Computed values

* freestanding ZrO2 membrane with (001) faces and 6 cation layers, derived from the polar oIII polymorph (Pca2_1), Ti-doped in the outermost cation plane of the positive polar face, 1 Zr replaced per 1×2 cell of 53 Å², 2 OH⁻ per cell added to that face and 2 H⁺ to the negative face, polar axis c: r2SCAN on r2SCAN+rVV10 geometries (remark: the same calculation in r2SCAN+rVV10 missed its lab check) E_segr relative to Ti in the middle of the slab (negative means segregation is preferred) -0.932 eV per Ti
* a free-standing (100) film of 6 cation layers cut from polar orthorhombic (Pca21) HfO2, polar axis c, 1×2 cell, bare, doped with 1 Ti for Hf per 51 Å² cell, dopants in the second cation layer: LDA on r2SCAN+rVV10 geometries (remark: the same calculation in r2SCAN+rVV10 missed its lab check; the doped film is only metastable with the dopants in the middle) E_segr relative to Ti in the middle of the slab (negative means segregation is preferred) -0.138 eV per Ti